We ran r2SCAN+U+rVV10 on bobjonesite (VO(SO₄)·3H₂O) and found that its saturation magnetization is 0.077 T.